| Compound | Space group | Method | Enthalpy of mixing ΔH_mix with respect to pure P63/mmc zinc and P63/mmc magnesium [meV/atom] |
|---|---|---|---|
| ordered Mg0.875Zn0.125 | P-6m2 | MACE-MPA-0 (machine-learned potential) | -4.084 |